Calculated properties

BaRb2OTe (space group P212121, orthorhombic) / HSE06+D3 / calculated bandgap 2.87 eV
Bi4LaCs5Te10 (space group C2/m, monoclinic) / HSE06 / calculated bandgap 1.99 eV